Computed values

r2SCAN on r2SCAN+rVV10 geometries run on freestanding (100)-oriented HfO2 thin film 6 cation layers thick, cut from the ferroelectric orthorhombic Pca2_1 phase, polar c axis, coverage of 3 H2O per 25 Å² on each face (remark: not checked against measurements) finished: energy relative to the bulk monoclinic (P21/c) phase and free H2O at 0 K = -80.1 meV per cation, energy of the crystal that it was cut from relative to the bulk monoclinic (P21/c) phase = 61.7 meV per cation
HSE06 on r2SCAN+rVV10 geometries run on a free-standing (001) film of 6 cation layers cut from monoclinic (P21/c) Hf0.5Zr0.5O2, Hf and Zr in alternate planes, with 2 H2O taken up on each face per 27 Å² cell (remark: not checked against measurements) finished: energy relative to the bulk monoclinic (P21/c) phase and free H2O at 0 K = 6.9 meV per cation, energy of the crystal that it was cut from relative to the bulk monoclinic (P21/c) phase = 0.1 meV per cation
PBEsol on r2SCAN+rVV10 geometries run on a free-standing (-111) film of 2 cation layers cut from monoclinic (P21/c) ZrO2, with 4 H2O taken up on each face per 44 Å² cell (remark: not checked against measurements) finished: energy relative to the bulk monoclinic (P21/c) phase and free H2O at 0 K = -340.5 meV per cation